Relaxed structures from a DFT study of an O vacancy near the interface of amorphous La2O3 on amorphous SiO2

They can include metastable forms and reference structures, such as a clean host or a free molecule. Learned potentials proposed many of the starting structures, and made any amorphous part.

A periodic cell (La36O123Si35, charge -2), relaxed in r2SCAN:
194
Lattice="11 0 0 0 11 0 0 0 26.0342" pbc="T T T"
Si 1.353 3.943 0.061
La 4.924 10.459 0.139
O 5.698 8.107 0.267
O 0.991 8.264 0.341
La 1.334 0.925 0.462
O 7.408 10.829 0.597
O 9.975 0.451 0.793
La 8.726 3.041 0.806
O 2.711 3.366 0.813
O 0.111 3.312 0.88
La 10.322 6.527 0.964
O 3.018 10.554 1.09
La 2.831 7.067 1.446
O 6.09 3.284 1.49
O 8.782 4.961 2.234
O 9.447 8.254 2.495
O 5.388 10.608 2.453
La 7.195 8.996 2.606
O 0.876 6.278 2.666
O 8.564 2.033 2.839
La 6.426 5.346 2.77
O 1.25 1.01 2.877
O 4.056 5.643 2.911
La 10.075 0.04 3.266
O 3.162 8.374 3.302
La 6.295 1.614 3.391
La 2.608 3.797 3.372
La 3.078 10.666 3.543
O 3.995 2.168 4.07
O 6.416 7.413 4.051
La 9.428 3.834 4.367
La 10.866 7.511 4.355
O 6.822 3.993 4.475
O 8.023 10.081 4.508
O 0.448 9.798 4.711
O 0.837 3.713 4.923
O 10.05 1.56 5.034
La 4.031 7.101 4.977
O 3.543 4.818 5.581
O 9.486 5.881 5.587
O 6.403 1.415 5.688
La 1.175 1.462 5.884
O 1.737 7.272 5.915
O 2.951 10.746 6.013
La 5.287 3.381 6.209
La 7.599 8.343 6.201
La 8.464 0.828 6.513
La 1.486 5.095 6.795
O 5.286 8.052 6.856
La 1.113 9.297 7.019
O 9.741 8.392 7.268
O 8.733 3.063 7.519
O 10.733 0.385 7.694
O 1.567 2.805 7.715
O 7.376 10.124 7.687
La 4.795 10.346 7.676
La 8.757 5.546 7.897
O 6.2 4.752 8.092
O 4.998 1.852 8.257
O 2.773 9.438 8.534
O 10.866 5.187 8.555
O 2.897 5.376 8.797
La 4.876 6.746 9.03
La 10.58 2.682 9.134
La 9.384 9.714 9.246
La 7.005 2.777 9.251
La 3.225 2.929 9.349
O 5.13 9.069 9.8
O 8.856 1.259 10.002
O 8.568 4.295 10.132
La 1.134 6.057 10.413
O 0.256 8.772 10.524
O 1.159 3.681 10.683
O 2.563 1.159 10.752
La 2.765 9.68 10.786
O 5.961 6.43 11.201
O 3.089 7.182 11.175
O 4.125 3.689 11.55
O 6.45 2.253 11.605
La 6.448 8.763 11.59
O 8.553 9.907 11.571
La 8.014 5.378 11.993
La 8.543 1.15 12.241
O 4.789 10.376 12.392
La 1.98 2.537 12.473
Si 5.32 3.031 12.461
O 10.784 6.27 12.609
La 10.335 8.755 12.68
O 10.929 1.499 12.849
La 4.254 6.019 12.793
O 1.654 9.764 13.022
O 8.863 3.458 13.255
O 5.937 4.282 13.261
O 1.957 4.931 13.349
O 4.454 1.908 13.381
O 8.254 7.557 13.398
Si 4.539 0.27 13.692
Si 0.617 5.664 13.858
O 5.727 7.655 13.888
O 9.783 10.661 14.19
Si 2.364 10.367 14.329
Si 10.781 0.891 14.363
Si 7.17 7.717 14.589
O 5.888 0.203 14.665
Si 9.478 3.583 14.722
O 10.666 4.709 14.786
O 1.046 6.977 14.823
O 1.302 0.513 14.939
O 10.118 2.154 15.222
O 2.63 9.072 15.336
O 3.566 6.465 15.437
O 7.376 9.134 15.397
O 8.267 4.045 15.748
O 7.455 6.582 15.737
Si 2.297 7.531 15.68
Si 6.644 10.469 15.89
O 5.63 4.809 16.236
Si 7.248 5.133 16.382
O 7.728 0.474 16.583
Si 4.234 5.512 16.617
O 3.093 4.417 17
O 5.505 10.127 16.996
O 2.09 7.501 17.298
O 0.97 2.931 17.706
Si 8.263 1.163 17.934
O 4.455 6.51 17.881
O 9.874 1.37 17.998
O 7.584 5.164 17.991
O 7.535 2.585 18.204
Si 2.38 3.563 18.171
Si 3.278 7.508 18.408
Si 5.193 9.874 18.546
O 3.412 2.378 18.554
Si 10.736 2.555 18.692
O 3.873 8.969 18.672
O 9.746 3.828 18.897
Si 8.122 3.936 18.892
O 7.898 0.281 19.223
O 6.476 9.133 19.244
O 4.874 0.284 19.283
O 1.97 4.469 19.463
Si 3.785 1.367 19.759
O 2.703 6.949 19.784
Si 7.632 9.948 20.048
O 0.328 2.135 20.149
O 2.457 0.593 20.263
O 9.059 9.209 20.277
O 7.62 4.056 20.424
Si 2.495 5.551 20.544
O 4.406 2.282 20.945
Si 1.105 1.032 21.058
O 3.906 4.949 21.059
O 0.322 8.186 21.237
O 0.097 10.786 21.156
Si 10.28 9.414 21.352
O 6.956 10.358 21.451
Si 4.399 3.628 21.841
O 1.497 5.922 21.776
Si 7.452 3.817 22.009
O 2.87 8.089 22.222
Si 1.348 7.481 22.282
O 5.875 3.906 22.393
O 1.596 1.623 22.481
O 7.978 2.345 22.473
O 8.182 4.983 22.83
O 9.578 9.46 22.79
O 4.772 9.704 22.942
Si 6.315 10.166 22.894
O 3.444 3.427 23.126
Si 3.89 8.419 23.418
O 6.32 0.594 23.657
Si 2.425 2.272 23.733
O 7.172 9.081 23.726
O 4.918 7.243 23.805
O 0.855 7.788 23.782
Si 7.546 1.669 23.903
O 8.972 7.158 23.944
Si 8.75 8.736 23.949
Si 8.319 5.702 24.28
O 8.777 0.829 24.55
O 1.338 3.073 24.645
O 3.355 1.409 24.723
O 0.959 10.385 24.708
O 3.075 8.771 24.784
O 7.026 2.773 24.916
O 6.864 5.984 24.971
Si 1.365 8.885 24.952
O 9.231 4.965 25.334
Si 5.517 6.851 25.295
O 9.177 9.308 25.391
La 4.849 3.507 25.703
Si 8.832 10.839 25.893
O 1.364 5.521 25.967
O 4.529 5.79 25.992

A periodic cell (La36O123Si35, charge -1, net moment 1 μB), relaxed in r2SCAN:
194
Lattice="11 0 0 0 11 0 0 0 26.0342" pbc="T T T"
Si 1.352 3.945 0.023
O 4.569 5.74 0.026
La 4.92 10.517 0.109
O 0.97 8.232 0.314
O 5.75 8.051 0.359
La 1.407 0.902 0.472
O 7.472 10.822 0.637
O 10.025 0.465 0.798
La 8.737 3.044 0.795
O 2.707 3.385 0.786
O 0.121 3.358 0.897
La 10.366 6.479 0.883
O 3.002 10.348 1.115
La 2.87 7.138 1.349
O 6.243 3.453 1.524
O 8.85 5.01 2.222
O 0.996 6.162 2.548
O 9.562 8.299 2.525
La 7.276 9.033 2.517
O 5.405 10.525 2.541
La 6.486 5.457 2.711
O 1.314 0.964 2.915
O 8.558 2.035 2.884
O 4.124 5.794 2.931
La 6.229 1.686 3.248
La 2.67 3.962 3.242
La 10.082 0.079 3.266
O 2.743 8.316 3.405
La 3.154 10.595 3.472
O 6.408 7.54 4.065
O 3.917 2.293 4.168
La 0.217 7.601 4.17
La 9.532 3.939 4.267
O 6.897 4.173 4.511
O 8.082 10.143 4.49
O 0.944 3.792 4.787
O 0.423 9.876 4.834
O 10.189 1.667 5.044
La 4.034 7.161 4.975
O 6.364 1.497 5.577
La 1.388 1.598 5.578
O 3.549 4.975 5.622
O 9.897 5.861 5.655
La 5.311 3.485 6.133
O 1.766 7.384 6.065
La 7.501 8.432 6.1
O 3.032 10.729 6.056
La 8.42 0.946 6.347
La 1.393 5.161 6.728
O 5.323 8.12 6.876
La 1.294 9.48 7.031
O 1.555 2.765 7.597
O 8.7 3.028 7.605
O 7.389 10.28 7.602
La 4.887 10.444 7.718
La 8.752 5.558 7.846
O 10.575 0.18 7.862
O 8.86 7.877 7.969
O 6.201 4.887 8.101
O 5.052 1.938 8.256
O 10.873 5.144 8.582
O 2.912 9.406 8.593
O 2.867 5.393 8.827
La 10.607 2.599 9.038
La 4.792 6.818 9.02
La 9.254 9.826 9.227
La 6.995 2.892 9.3
La 3.198 2.953 9.261
O 5.329 9.1 9.788
O 8.867 1.344 10.114
O 8.456 4.547 10.18
La 1.137 6.01 10.391
O 1.145 3.636 10.623
O 0.219 8.686 10.581
O 2.525 1.141 10.671
La 2.701 9.702 10.815
O 3.166 7.215 11.136
O 6.071 6.533 11.177
O 4.132 3.67 11.499
O 8.51 9.825 11.54
O 6.449 2.221 11.642
La 6.346 8.834 11.728
La 7.972 5.329 12.164
La 8.535 1.126 12.299
La 1.955 2.523 12.408
Si 5.294 3.009 12.447
O 4.657 10.381 12.427
O 10.682 6.258 12.59
La 10.346 8.762 12.719
La 4.245 6.018 12.763
O 10.944 1.494 12.914
O 1.621 9.802 13.046
O 5.909 4.279 13.232
O 1.916 4.976 13.205
O 8.832 3.388 13.299
O 4.408 1.917 13.384
O 8.216 7.575 13.396
Si 4.481 0.285 13.739
Si 0.578 5.654 13.801
O 5.699 7.611 13.931
O 9.758 10.655 14.189
Si 10.772 0.87 14.417
Si 2.33 10.354 14.383
O 5.875 0.192 14.641
Si 7.153 7.71 14.617
O 10.69 4.651 14.737
Si 9.48 3.544 14.756
O 1.019 6.958 14.772
O 1.258 0.453 15.035
O 10.101 2.122 15.276
O 2.623 9.017 15.316
O 3.525 6.397 15.392
O 7.348 9.138 15.394
O 7.475 6.573 15.743
Si 2.273 7.477 15.66
O 8.281 4.057 15.76
Si 6.623 10.478 15.897
O 5.634 4.8 16.197
Si 7.243 5.127 16.4
O 7.713 0.48 16.572
Si 4.223 5.473 16.589
O 3.101 4.367 16.98
O 5.48 10.143 16.99
O 2.068 7.439 17.274
O 0.955 2.919 17.691
O 4.447 6.491 17.831
Si 8.245 1.147 17.945
O 9.855 1.353 18.006
O 7.555 5.149 18.003
O 7.517 2.569 18.213
Si 2.374 3.532 18.163
Si 3.267 7.474 18.382
O 3.395 2.341 18.549
Si 5.168 9.853 18.54
O 3.848 8.944 18.617
Si 10.722 2.548 18.683
O 9.731 3.822 18.873
Si 8.108 3.92 18.902
O 7.87 0.244 19.214
O 6.453 9.103 19.224
O 4.846 0.248 19.298
O 1.977 4.456 19.444
Si 3.756 1.335 19.765
O 2.732 6.918 19.771
Si 7.612 9.908 20.042
O 0.318 2.14 20.137
O 2.422 0.563 20.253
O 9.042 9.173 20.269
O 7.617 4.041 20.432
Si 2.494 5.526 20.541
O 4.375 2.248 20.95
Si 1.073 1.02 21.043
O 3.886 4.909 21.087
O 0.043 10.792 21.13
O 0.357 8.204 21.208
Si 10.272 9.396 21.334
O 6.934 10.304 21.448
O 1.48 5.917 21.751
Si 4.384 3.584 21.86
Si 7.447 3.797 22.017
O 2.907 8.034 22.238
Si 1.362 7.478 22.262
O 5.869 3.852 22.396
O 1.562 1.608 22.463
O 8.002 2.332 22.474
O 8.158 4.983 22.828
O 9.585 9.425 22.781
Si 6.327 10.136 22.909
O 4.784 9.675 22.995
O 3.445 3.367 23.155
Si 3.909 8.375 23.452
O 6.35 0.576 23.657
Si 2.394 2.222 23.726
O 7.193 9.063 23.747
O 0.842 7.804 23.75
Si 7.581 1.647 23.902
O 4.942 7.22 23.881
O 8.999 7.138 23.978
Si 8.772 8.717 23.959
Si 8.331 5.68 24.282
O 8.811 0.806 24.55
O 1.31 3.022 24.647
O 3.291 1.317 24.705
O 0.956 10.385 24.732
O 3.055 8.73 24.792
O 7.08 2.752 24.924
Si 1.354 8.877 24.934
O 6.907 5.968 25.02
O 9.265 4.92 25.305
Si 5.551 6.807 25.365
O 9.211 9.299 25.398
La 4.883 3.376 25.729
O 1.383 5.521 25.872
Si 8.884 10.835 25.898

A periodic cell (La36O123Si35, charge +2), relaxed in r2SCAN:
194
Lattice="11 0 0 0 11 0 0 0 26.0342" pbc="T T T"
O 4.581 5.784 0.048
La 4.959 10.464 0.002
Si 1.381 3.884 0.066
O 5.742 8.113 0.281
O 0.97 8.205 0.323
La 1.364 0.844 0.435
O 7.433 10.836 0.575
O 9.99 0.443 0.815
La 8.759 2.97 0.75
O 2.757 3.337 0.815
La 10.378 6.431 0.839
O 0.144 3.309 0.946
O 3.079 10.449 1.077
La 2.843 7.099 1.361
O 6.038 3.266 1.557
O 8.812 4.994 2.169
O 5.437 10.599 2.449
La 7.287 9.017 2.462
O 0.953 6.139 2.558
O 9.591 8.424 2.642
La 6.483 5.331 2.721
O 1.301 0.835 2.946
O 8.604 2.027 2.865
O 4.143 5.79 2.943
La 10.077 0.024 3.275
La 2.775 3.908 3.252
La 6.361 1.596 3.409
O 2.739 8.334 3.414
La 3.222 10.618 3.416
O 6.472 7.479 3.995
O 3.931 2.183 4.18
La 9.668 3.941 4.171
La 0.237 7.582 4.199
O 7.964 10.277 4.416
O 6.919 3.988 4.507
O 1.032 3.766 4.778
O 10.207 1.693 5.033
La 4.096 7.174 4.95
O 0.303 9.823 5.098
La 1.398 1.587 5.593
O 9.973 5.828 5.63
O 3.63 4.987 5.651
O 6.263 1.306 5.816
La 7.586 8.442 6.042
O 1.835 7.416 6.136
O 3.047 10.708 6.083
La 5.35 3.507 6.195
La 8.532 0.968 6.402
La 1.436 5.145 6.737
O 5.463 8.116 6.792
La 1.385 9.467 7.05
La 5.097 10.744 7.374
O 1.589 2.772 7.602
O 8.722 3.017 7.644
O 7.461 10.303 7.644
La 8.811 5.566 7.84
O 10.66 0.201 7.883
O 8.91 7.888 7.936
O 6.177 4.899 8.075
O 5.051 1.972 8.289
O 10.912 5.15 8.587
O 3.474 9.123 8.7
O 2.902 5.383 8.836
La 4.777 6.747 8.904
La 10.654 2.583 9.082
La 9.323 9.824 9.243
La 3.194 2.942 9.313
La 7.039 2.91 9.342
O 4.682 9.345 9.537
O 8.887 1.362 10.141
O 8.425 4.614 10.177
La 1.147 5.998 10.441
O 0.255 8.807 10.572
O 2.414 1.134 10.678
O 1.147 3.657 10.65
La 2.557 9.779 10.923
O 6.054 6.701 11.071
O 3.12 7.255 11.169
O 4.091 3.684 11.516
O 8.417 9.81 11.504
O 6.432 2.243 11.642
La 6.306 8.834 11.774
La 7.975 5.365 12.183
La 8.514 1.146 12.331
Si 5.278 3.036 12.447
O 4.622 10.404 12.389
La 1.923 2.57 12.472
O 10.623 6.306 12.605
La 4.183 6.054 12.78
La 10.292 8.788 12.76
O 10.94 1.48 12.906
O 1.871 5.037 13.149
O 1.598 9.794 13.087
O 5.899 4.34 13.177
O 8.84 3.416 13.263
O 8.13 7.661 13.343
O 4.401 1.934 13.382
Si 4.479 0.297 13.731
Si 0.543 5.695 13.806
O 5.66 7.704 13.872
O 9.745 10.655 14.175
Si 10.762 0.873 14.421
Si 2.328 10.359 14.422
O 5.899 0.177 14.583
Si 7.103 7.749 14.614
Si 9.464 3.556 14.743
O 10.686 4.652 14.717
O 0.999 6.986 14.769
O 1.247 0.465 15.039
O 10.07 2.124 15.249
O 2.624 9.02 15.332
O 3.505 6.395 15.377
O 7.318 9.141 15.426
O 8.253 4.062 15.718
O 7.427 6.549 15.653
Si 2.259 7.48 15.678
Si 6.603 10.504 15.903
O 5.608 4.793 16.175
Si 7.213 5.124 16.378
O 7.696 0.492 16.582
Si 4.196 5.457 16.588
O 3.07 4.352 16.955
O 5.419 10.202 16.954
O 2.056 7.43 17.282
O 0.939 2.905 17.709
O 4.429 6.476 17.823
Si 8.227 1.169 17.959
O 9.838 1.367 18.018
O 7.556 5.168 17.97
O 7.502 2.598 18.196
Si 2.359 3.528 18.162
Si 3.264 7.473 18.387
Si 5.153 9.873 18.512
O 3.396 2.357 18.563
O 3.849 8.943 18.595
Si 10.708 2.552 18.713
O 9.716 3.83 18.898
Si 8.095 3.943 18.893
O 6.467 9.127 19.141
O 7.848 0.288 19.244
O 4.837 0.25 19.301
O 1.967 4.472 19.428
Si 3.749 1.337 19.769
O 2.742 6.928 19.786
Si 7.604 9.91 20.008
O 0.306 2.146 20.172
O 2.413 0.568 20.257
O 9.041 9.196 20.251
O 7.578 4.069 20.421
Si 2.488 5.526 20.532
O 4.365 2.235 20.976
Si 1.073 1.02 21.059
O 3.87 4.9 21.093
O 0.348 8.204 21.205
O 0.04 10.796 21.175
Si 10.264 9.398 21.322
O 6.892 10.229 21.423
O 1.479 5.912 21.751
Si 4.375 3.583 21.861
Si 7.425 3.82 22.001
Si 1.351 7.47 22.246
O 2.892 8.051 22.242
O 5.853 3.861 22.426
O 1.597 1.577 22.495
O 7.988 2.362 22.482
O 8.135 5.002 22.829
O 9.576 9.38 22.776
Si 6.335 10.091 22.895
O 4.785 9.665 23.081
O 3.454 3.374 23.186
Si 3.901 8.344 23.449
O 6.388 0.53 23.648
Si 2.433 2.198 23.741
O 7.191 9.011 23.744
O 4.936 7.173 23.849
O 0.844 7.766 23.755
Si 7.574 1.646 23.885
Si 8.774 8.688 23.962
O 9.015 7.112 24.083
Si 8.327 5.65 24.293
O 8.833 0.858 24.561
O 3.367 1.332 24.746
O 1.338 2.956 24.701
O 0.983 10.344 24.738
O 3.068 8.673 24.822
O 7.022 2.703 24.948
Si 1.361 8.826 24.927
O 6.895 5.926 25.055
O 9.253 4.853 25.304
Si 5.559 6.829 25.332
O 9.203 9.307 25.395
La 4.883 3.511 25.636
O 1.405 5.463 25.916
Si 8.867 10.838 25.871

A periodic cell (La36O123Si35, charge +1, net moment 1 μB), relaxed in r2SCAN:
194
Lattice="11 0 0 0 11 0 0 0 26.0342" pbc="T T T"
O 4.595 5.717 0.017
La 4.864 10.411 0.014
Si 1.357 3.835 0.055
O 5.737 8.059 0.249
O 0.929 8.095 0.32
La 1.22 0.799 0.353
O 7.327 10.806 0.507
O 9.877 0.411 0.821
La 8.647 2.918 0.758
O 2.705 3.308 0.847
La 10.347 6.289 0.821
O 0.068 3.299 0.873
O 2.95 10.433 1.037
La 2.803 6.894 1.367
O 6.082 3.195 1.553
O 8.745 4.977 2.143
La 7.198 8.967 2.405
O 5.335 10.488 2.389
O 0.833 6.035 2.587
O 1.154 0.852 2.72
O 8.583 2.008 2.835
La 6.45 5.229 2.797
O 9.517 8.579 2.802
O 4.082 5.625 2.934
La 9.995 0.061 3.335
La 2.709 3.63 3.35
O 2.702 8.226 3.337
La 2.982 10.616 3.312
La 6.289 1.435 3.505
O 3.909 1.833 3.917
O 6.419 7.453 4.005
La 9.72 3.872 4.151
La 0.264 7.638 4.167
O 7.719 10.376 4.341
O 6.944 3.877 4.546
O 1.012 3.478 4.883
La 4.037 7.124 4.892
O 9.943 1.65 5.148
O 0.654 9.986 5.054
O 3.65 4.849 5.619
O 10.112 5.728 5.596
O 5.98 1.32 5.925
O 1.849 7.286 5.973
La 7.428 8.716 5.98
La 0.998 1.266 6.141
La 5.468 3.652 6.343
La 8.249 1.303 6.612
La 1.453 5.022 6.663
O 5.183 8.473 6.728
La 1.051 8.981 7.346
O 9.438 8.311 7.385
O 8.433 3.396 7.649
O 2.595 10.844 7.625
La 8.95 5.939 7.717
O 7.364 10.365 7.673
La 4.981 10.779 7.729
O 1.303 2.865 7.775
O 10.303 0.647 7.886
O 6.276 5.362 7.945
O 5.182 2.281 8.468
O 0.001 5.424 8.511
La 4.585 6.981 8.864
O 2.342 7.924 8.908
O 3.096 5.134 8.981
La 10.344 2.955 9.208
La 9.191 10.046 9.207
La 3.02 2.716 9.318
La 6.835 3.625 9.502
O 4.929 9.343 9.835
O 8.791 4.82 10.077
O 8.496 1.735 10.179
La 1.361 6.068 10.312
O 0.132 9.175 10.388
La 2.526 9.683 10.613
O 1.106 3.619 10.692
O 2.584 1.075 10.97
O 6.128 6.384 11.177
O 3.296 7.309 11.401
La 6.396 8.732 11.52
O 8.354 10.071 11.517
O 4.138 3.506 11.555
O 6.687 3.4 12.129
La 8.346 5.536 12.087
O 5.558 1.029 12.24
La 8.358 1.314 12.318
Si 5.267 2.718 12.353
La 1.827 2.552 12.521
O 10.771 6.386 12.591
La 10.26 8.935 12.578
La 4.32 5.996 12.718
O 10.85 1.288 12.76
O 1.652 9.575 12.922
O 1.991 5.036 13.129
O 9.152 3.535 13.163
O 8.24 7.733 13.301
Si 5.017 0.834 13.814
Si 0.686 5.739 13.774
O 5.745 7.72 13.799
O 4.663 2.447 13.912
O 3.732 10.916 13.952
Si 2.281 10.186 14.248
Si 10.751 0.789 14.32
O 9.723 10.58 14.272
Si 7.183 7.772 14.534
O 6.333 0.377 14.625
Si 9.658 3.593 14.679
O 10.861 4.693 14.738
O 1.296 0.383 14.814
O 1.121 6.962 14.798
O 10.226 2.128 15.15
O 3.648 6.397 15.347
O 2.662 9.006 15.302
O 7.54 6.526 15.529
O 7.365 9.1 15.453
O 8.377 4.04 15.615
Si 2.382 7.456 15.66
Si 6.819 10.513 15.945
O 5.741 4.774 16.042
Si 7.35 5.114 16.279
Si 4.33 5.423 16.518
O 7.931 0.344 16.757
O 3.216 4.3 16.873
O 5.489 10.352 16.851
O 2.219 7.39 17.271
O 1.049 2.897 17.682
O 4.581 6.394 17.791
O 7.675 5.157 17.877
Si 8.381 1.155 18.077
O 9.986 1.349 18.108
O 7.648 2.596 18.142
Si 2.468 3.546 18.103
Si 3.445 7.432 18.347
Si 5.263 9.929 18.397
O 4.036 8.908 18.478
O 3.48 2.382 18.58
Si 10.842 2.582 18.726
Si 8.213 3.956 18.835
O 9.837 3.857 18.861
O 6.643 9.239 18.938
O 4.891 0.247 19.254
O 2.05 4.567 19.294
O 7.954 0.412 19.44
Si 3.802 1.319 19.756
O 2.951 6.951 19.781
Si 7.661 9.937 20
O 2.46 0.539 20.216
O 0.444 2.212 20.193
O 9.092 9.216 20.245
O 7.679 4.074 20.356
Si 2.567 5.545 20.469
O 4.409 2.174 20.992
Si 1.145 1.018 21.052
O 3.881 4.83 21.066
O 0.387 8.234 21.197
O 0.066 10.831 21.163
Si 10.302 9.422 21.33
O 6.796 10.042 21.353
O 1.507 5.922 21.642
Si 4.425 3.541 21.85
Si 7.49 3.82 21.939
Si 1.369 7.45 22.22
O 2.899 8.046 22.236
O 5.916 3.864 22.325
O 8.042 2.367 22.445
O 1.687 1.535 22.489
O 8.18 5.016 22.761
O 9.595 9.379 22.774
Si 6.319 10.034 22.866
O 4.772 9.637 23.135
O 3.534 3.337 23.195
O 6.408 0.514 23.506
Si 3.891 8.304 23.466
Si 2.495 2.174 23.744
O 0.855 7.656 23.736
O 7.199 8.971 23.705
Si 7.565 1.631 23.825
O 4.92 7.121 23.824
Si 8.779 8.666 23.947
O 9.04 7.092 24.061
Si 8.338 5.629 24.247
O 8.797 0.83 24.537
O 1.376 2.932 24.67
O 0.935 10.222 24.692
O 3.395 1.294 24.756
O 3.047 8.593 24.838
O 6.965 2.67 24.877
Si 1.336 8.718 24.933
O 6.904 5.907 24.988
O 9.235 4.795 25.25
Si 5.56 6.775 25.305
O 9.153 9.283 25.393
La 4.859 3.427 25.718
O 1.386 5.413 25.886
Si 8.78 10.812 25.854

A periodic cell (La36O123Si35, charge +1, net moment 1 μB), relaxed in r2SCAN:
194
Lattice="11 0 0 0 11 0 0 0 26.0342" pbc="T T T"
O 4.538 5.796 0.006
La 4.889 10.469 0.019
Si 1.34 3.887 0.067
O 5.714 8.12 0.252
O 0.917 8.194 0.303
La 1.315 0.853 0.467
O 7.395 10.828 0.55
La 8.683 2.983 0.742
O 9.955 0.428 0.817
O 2.714 3.354 0.829
O 0.093 3.284 0.912
La 10.297 6.454 0.864
O 3.008 10.438 1.079
La 2.774 7.046 1.369
O 6.057 3.28 1.545
O 8.743 5 2.152
La 7.217 8.996 2.442
O 5.381 10.577 2.421
O 0.848 6.115 2.576
O 9.507 8.364 2.603
O 8.578 2.043 2.836
La 6.442 5.317 2.798
O 4.082 5.76 2.93
O 1.263 0.887 2.959
La 10.008 0.031 3.284
La 2.745 3.836 3.291
La 6.325 1.548 3.43
O 2.647 8.293 3.402
La 3.157 10.605 3.452
O 6.37 7.501 4.028
O 4.003 2.167 4.092
La 9.673 3.916 4.131
La 0.186 7.594 4.216
O 7.866 10.297 4.363
O 6.926 4.012 4.565
O 1.01 3.667 4.821
La 3.983 7.157 4.965
O 0.234 9.862 5
O 10.088 1.693 5.059
O 3.588 4.929 5.622
O 9.992 5.741 5.638
La 1.253 1.494 5.672
O 6.21 1.361 5.798
La 7.401 8.511 6.049
O 3.003 10.637 5.953
O 1.781 7.357 6.135
La 5.33 3.471 6.226
La 8.397 0.985 6.442
La 1.423 5.089 6.745
O 5.251 8.148 6.878
La 1.298 9.455 7.087
O 7.374 10.268 7.638
La 4.861 10.576 7.638
O 1.505 2.717 7.664
O 8.564 3.026 7.693
La 8.782 5.555 7.766
O 8.821 7.866 7.808
O 10.505 0.219 7.857
O 6.241 4.925 8.111
O 5.048 2.001 8.374
O 10.876 5.115 8.59
O 2.791 10.069 8.671
O 2.899 5.335 8.868
La 4.836 6.766 9.016
La 10.538 2.655 9.112
La 9.251 9.754 9.162
La 3.116 2.862 9.365
La 6.97 2.978 9.392
O 5.161 9.138 9.839
O 8.773 1.411 10.162
O 8.491 4.545 10.218
La 1.155 6.002 10.411
O 0.127 8.478 10.479
O 1.112 3.571 10.703
La 2.872 9.794 10.873
O 2.679 1.186 10.985
O 6.137 6.564 11.131
O 3.203 7.238 11.103
O 4.245 3.68 11.528
O 8.526 9.796 11.457
La 6.383 8.826 11.684
O 6.194 1.768 12.189
La 8.117 5.392 12.2
La 8.657 1.056 12.347
La 1.937 2.554 12.586
Si 5.266 3.112 12.627
O 10.66 6.196 12.645
La 10.337 8.69 12.644
O 4.78 10.48 12.605
La 4.279 6.109 12.734
O 0.016 1.367 13.032
O 1.55 9.658 13.039
O 1.987 5.048 13.114
O 8.878 3.333 13.248
O 6.089 4.342 13.184
Si 5.325 0.767 13.323
O 8.218 7.625 13.37
O 4.395 2.103 13.681
Si 0.626 5.586 13.802
O 5.715 7.658 13.874
O 9.632 10.575 14.134
Si 2.156 10.177 14.438
O 6.429 0.459 14.487
Si 10.688 0.724 14.507
O 10.859 4.409 14.637
Si 7.155 7.748 14.599
Si 9.521 3.457 14.72
O 1.011 6.804 14.864
O 1.048 0.141 15.217
O 9.997 2.002 15.301
O 2.611 8.859 15.3
O 3.585 6.311 15.357
O 7.335 9.156 15.39
O 8.379 4.117 15.683
O 7.476 6.587 15.687
Si 2.3 7.329 15.696
Si 6.805 10.593 15.848
O 5.722 4.732 16.133
Si 7.31 5.136 16.357
Si 4.306 5.386 16.549
O 7.913 0.389 16.715
O 5.475 10.436 16.766
O 3.18 4.277 16.904
O 2.159 7.297 17.309
O 0.991 2.939 17.716
O 4.559 6.394 17.789
O 7.646 5.183 17.951
Si 8.341 1.176 18.06
O 7.619 2.622 18.145
Si 2.414 3.571 18.147
O 9.949 1.356 18.156
Si 3.428 7.437 18.335
O 3.998 8.929 18.338
Si 5.224 9.965 18.301
O 3.408 2.404 18.64
Si 10.802 2.592 18.77
O 9.795 3.86 18.935
Si 8.174 3.964 18.881
O 6.586 9.261 18.881
O 4.834 0.253 19.198
O 2.019 4.635 19.31
O 7.878 0.425 19.407
Si 3.772 1.315 19.773
O 3.004 6.994 19.807
Si 7.603 9.945 19.957
O 0.448 2.231 20.22
O 9.048 9.241 20.199
O 2.446 0.526 20.262
O 7.616 4.077 20.392
Si 2.577 5.591 20.488
O 4.413 2.156 21.005
Si 1.125 1.023 21.078
O 3.869 4.82 21.067
O 0.024 10.854 21.147
O 0.354 8.262 21.162
Si 10.258 9.444 21.287
O 6.758 10.032 21.328
O 1.53 5.994 21.666
Si 4.402 3.529 21.86
Si 7.458 3.841 21.977
Si 1.356 7.532 22.209
O 2.879 8.145 22.226
O 5.884 3.852 22.378
O 1.655 1.529 22.523
O 8.057 2.407 22.474
O 9.551 9.405 22.731
O 8.134 5.049 22.79
Si 6.313 10.073 22.851
O 4.761 9.711 23.138
O 3.495 3.338 23.193
O 6.431 0.552 23.488
Si 3.873 8.383 23.458
O 0.828 7.789 23.715
O 7.181 9.02 23.715
Si 7.58 1.661 23.844
Si 2.459 2.185 23.771
O 4.9 7.195 23.817
Si 8.763 8.707 23.93
O 9.007 7.132 24.054
Si 8.305 5.677 24.269
O 8.817 0.875 24.559
O 1.351 2.965 24.69
O 0.96 10.354 24.733
O 3.381 1.331 24.793
O 3.032 8.672 24.83
O 6.968 2.687 24.904
Si 1.326 8.833 24.923
O 6.862 5.951 25.003
O 9.208 4.867 25.285
Si 5.523 6.841 25.304
O 9.189 9.324 25.36
La 4.859 3.516 25.683
O 1.345 5.465 25.921
Si 8.835 10.843 25.862
